Simulation summary

Q: What does DFT-HSE06 give for the N(i) defect in β-gallium oxide (net spin 1 μB at charge +2 and 2 μB at charge +1, in a metastable form at charge +2)?
A: The ΔQ (+2/+1) is 5.48 amu^½ Å and the peak atomic displacement for the +2/+1 charge-state pair is 0.56 Å.

Q: What does rev-vdW-DF2 give for the saddle-point configuration for an inward C hop at the (Co,Si)-terminated CoSi2(110) surface (1.2 C atoms/nm², between its most stable site on the surface and that up to 2.15 Å deep)?
A: The largest atomic displacement in the host lattice is 1.27 Å and the elastic strain energy stored in the host lattice is 1.31 eV.